Task: estimate the r²SCAN+DMFT at 600 K with a fixed double counting, paramagnetic result for Sc$_2$Co$_5$AlB$_2$ (space group #127).
Answer: paramagnetic DMFT band gap 0.0 eV, ratio of the DMFT effective mass to the band mass 1.26, DMFT Sommerfeld coefficient per mole of formula units 12.9 mJ/(mol K²), instantaneous local moment from dynamical mean-field theory 1.365 μB and local magnetic moment at long times in dynamical mean-field theory 0.12 μB

Q: What does DFT-r2SCAN give for antiperovskite Rb$_3$AuO (211) (space group #221)?
A: The surface energy γ is 0.26 J/m2.